First-principles data

At the vdW-DF2 level, Rh1 V2 W1 [P4/mmm] shows a density of states within about 0.2 eV of the Fermi level of 1.128 states/eV per atom.
At the HSE06 hybrid DFT level, the As1 C2 Ga1 Ti4 (11-20) surface [P-6m2] (7.7 Å thick film) shows a density of states within about 0.2 eV of the Fermi level of 0.385 states/eV per atom.